{"formula": "CdZnO2", "sg": "Pna2_1", "case": "Ag_{Cd} defect, 1 in every 8 substituted", "xc": "r2SCAN", "total magnetization of the cell [Bohr magnetons]": 1, "largest local magnetic moment (spin contribution) [Bohr magnetons]": 0.308}
{"formula": "FrICl2", "sg": "R-3m", "case": "Se substituting for I, 1 in 8", "xc": "PBEsol", "total magnetization of the cell [Bohr magnetons]": 1, "largest local magnetic moment (spin contribution) [Bohr magnetons]": 0.439}
{"formula": "Mg2AgAlTe4", "sg": "I-42m", "case": "Ti_{Al} defect, 1 in every 5 substituted", "xc": "r2SCAN", "total magnetization of the cell [Bohr magnetons]": 1, "largest local magnetic moment (spin contribution) [Bohr magnetons]": 0.976}
{"formula": "yttrium scandate (YScO3)", "sg": "Pnma", "case": "Cr_{Sc} defect, 1 in every 8 substituted", "xc": "PBEsol", "total magnetization of the cell [Bohr magnetons]": 3, "largest local magnetic moment (spin contribution) [Bohr magnetons]": 2.465}
{"formula": "Ba2RuAlO6", "sg": "R-3m", "case": "Ru_{Al}⁰ defect (site 2 of 2), 40 atoms per supercell", "xc": "r2SCAN+D3(BJ)", "remark": "not the ground state", "total magnetization of the cell [Bohr magnetons]": 11, "largest local magnetic moment (spin contribution) [Bohr magnetons]": 1.681}
{"formula": "Ba2ScSbO6", "sg": "Fm-3m", "case": "P substituting for O, 1 in 24", "xc": "r2SCAN+D3(BJ)-ATM", "total magnetization of the cell [Bohr magnetons]": 1, "largest local magnetic moment (spin contribution) [Bohr magnetons]": 0.416}
{"formula": "rutile germanium dioxide", "sg": "P4_2/mnm", "case": "Rh_{Ge} defect, 1 in every 8 substituted", "xc": "r2SCAN+D3(BJ)-ATM", "total magnetization of the cell [Bohr magnetons]": 1}
{"formula": "Ba3Ti4O9", "sg": "R-3m", "case": "V_{Ti}⁰ defect (site 2 of 2), 32 atoms per supercell", "xc": "HSE06", "total magnetization of the cell [Bohr magnetons]": 4, "largest local magnetic moment (spin contribution) [Bohr magnetons]": 0.847}
{"formula": "tetragonal magnesium orthotitanate", "case": "Ga_{Ti} defect, 1 in every 4 substituted", "xc": "r2SCAN-L", "total magnetization of the cell [Bohr magnetons]": 1, "largest local magnetic moment (spin contribution) [Bohr magnetons]": 0.256}
{"formula": "NaFeS2O8", "sg": "C2/m", "case": "Co_{Fe} defect, 1 in every 4 substituted", "xc": "r2SCAN+rVV10", "remark": "not the ground state", "total magnetization of the cell [Bohr magnetons]": 19, "largest local magnetic moment (spin contribution) [Bohr magnetons]": 4.088}
{"formula": "Sc2TiVO6", "sg": "R3", "case": "Vac_{Sc}⁰ defect (site 2 of 2), 40 atoms per supercell", "xc": "LDA", "remark": "not the ground state", "total magnetization of the cell [Bohr magnetons]": 9, "largest local magnetic moment (spin contribution) [Bohr magnetons]": 1.442}
{"formula": "LiH3Se2O6", "sg": "P1", "case": "V_{H}⁰ defect (site 2 of 3), 72 atoms per supercell", "xc": "r2SCAN", "total magnetization of the cell [Bohr magnetons]": 1, "largest local magnetic moment (spin contribution) [Bohr magnetons]": 0.298}
{"formula": "Cd4Zn4Se7Te", "sg": "P3m1", "case": "Sb_{Se} defect (site 7 of 7), x_Sb = 4.76%", "xc": "HSE06", "remark": "doubtful", "total magnetization of the cell [Bohr magnetons]": 0.981}
{"formula": "tetragonal strontium titanate", "case": "Br_{O} defect (6-fold site), 1 in every 24 substituted", "xc": "r2SCAN+D3(BJ)", "remark": "doubtful", "total magnetization of the cell [Bohr magnetons]": 0.262, "largest local magnetic moment (spin contribution) [Bohr magnetons]": 0.035}
{"formula": "cubic yttrium oxide", "sg": "Ia-3", "case": "W_{Y} defect (site 2 of 2), 1 in every 16 substituted", "xc": "PBEsol", "total magnetization of the cell [Bohr magnetons]": 3}
{"formula": "pseudolyonsite (copper(II) orthovanadate)", "case": "F_{O} defect (site 1 of 4), 1 in every 16 substituted", "xc": "r2SCAN", "remark": "not the ground state; doubtful: two programs disagree under PBEsol", "total magnetization of the cell [Bohr magnetons]": 5}